HSE06@PBE predicts that a freestanding sheet of Bi3SbTe6 (+2.4% uniaxial strain along a shortest lattice vector) has a VBM depth below vacuum of 5.6 eV. r2SCAN+rVV10 gives wurtzite indium antimonide (+1.6% uniaxial strain along [1-100]) a calculated Eg of 0.0 eV. Experiment gives unstrained InSb (zincblende, F-43m) a band gap of 0.18 eV (298 K). DFT-PBE gives In2NAs (R3m, No. 160) an atomic volume of 22 Å³ per atom. RPBE gives rhombohedral BiAlO3 (R3c, No. 161) (at 2.5 GPa, started as P1) a calculated smallest valence-to-conduction band gap at the same k-point of 3.031 eV. revPBE predicts that CoAg4 (P-1, No. 2) has a density of states N(E) averaged over approximately EF ± 0.4 eV of 0.812 states/eV per atom and a maximum local spin moment of 1.821 μB. DFT-PBEsol gives Pb2LuNbO6 (Fm-3m, No. 225) a me* of 0.27 m_e. DFT-PBE gives NaLaZr2O6 (P4/mmm) a calculated smallest valence-to-conduction band gap at the same k-point of 3.351 eV. CHGNet 0.3.0 (machine-learned potential) predicts that HfZrTi2O8 (C2/m, No. 12) (-2.25% uniaxial strain along [001]) has an energy relative to the unstrained structure of 2.399 meV/atom and a σ_uniaxial (tensile > 0) of -2.737 GPa. DFT-PBEsol gives Ti8C5 (R-3m) an atomic volume of 12 Å³ per atom. DFT-r2SCAN gives chalcopyrite magnesium silicon nitride an atomic volume of 11 Å³ per atom. DFT-PBE gives a sheet of ScSb3Se2Te4 a mean nearest-neighbour (NN) spacing of 2.843 Å, a thickness t measured between outermost atomic centres of 7.088 Å, a length of lattice vector a of 4.162 Å, a unit-cell edge length b of 7.353 Å and a mean distance between the scandium site and the 6 closest atoms of 2.877 Å. DFT-PBEsol predicts that ZrWO5 (I4mm, No. 107) (at 20 GPa) has an atomic volume of 14 Å³ per atom. MACE-MPA-0 (machine-learned potential) gives CdZnSSe (P3m1, No. 156) (-1.5% biaxial strain in the (11-20) plane) an atomic volume of 25 Å³ per atom. r2SCAN+D3(BJ) gives a sheet of Sc4SeS5 (remark: doubtful) a VBM depth below vacuum of 6.8 eV. DFT-r2SCAN gives HfZrN2 (P-6m2) a density of states N(E) averaged over approximately EF ± 0.2 eV of 0.254 states/eV per atom and a ⟨vF⟩ of 4.715 10⁵ m/s. MACE-MPA-0 (machine-learned potential) predicts that Si2Bi3PO14 (P1) has a compression modulus of 41 GPa. DFT-PBEsol gives MoWO6 (P4/mmm) (+0.5% biaxial strain in the (001) plane) a lowest zone-centre optic mode frequency (negative when imaginary) of -387.4 cm⁻¹. GW (G0W0 from PBE) predicts that zinc-blende LiF (F-43m) has a calculated Eg of 12.2 eV. Measurements on LiF (Fm-3m) find a band gap of 13.7 eV (single crystal, optical absorption). DFT-PBE predicts that silica (P6422, No. 181) (+2.4% uniaxial strain along [1-100]) has an average Poisson strain of -0.780 %. DFT (LDA) predicts that In8WSSe6 (P3m1) has a calculated Eg of 0.0 eV. DFT-PBE predicts that lanthanum scandate (P21/m, No. 11) (on the lattice of LaYO3) has a mean nearest-neighbour (NN) spacing of 2.178 Å and a mean distance between the scandium site and the 7 closest atoms of 2.382 Å. DFT (LDA) gives CaSn2CdO4 (Pm, No. 6) (remark: doubtful) a me* of 0.53 m_e. DFT-r2SCAN gives Cr4C3N (Pm-3m, No. 221) (remark: not the ground state; doubtful) an atomic volume of 9 Å³ per atom. DFT-PBEsol predicts that Ge3SSeTe (P3m1) has a lowest zone-centre optic mode frequency (negative when imaginary) of 53.05 cm⁻¹.